Calculated properties

trisilicon tetranitride (space group P31c, #159) (α-Si3N4-type, uniaxial tension along [2-1-10], other stresses relaxed) was studied in DFT (r2SCAN), where its lowest zone-centre optical phonon frequency at 17.5% tensile strain, negative if imaginary equals 5.04 THz.
Within DFT (r2SCAN), indium(III) arsenide (space group F-43m, #216) (under [111] uniaxial compressive stress) is found to have a min. phonon freq. (12% compressive strain, small-supercell q-points, excl. Γ acoustic modes, imaginary if < 0) of 1.15 THz and a min. phonon freq. (18% compressive strain, small-supercell q-points, excl. Γ acoustic modes, imaginary if < 0) of 0.86 THz.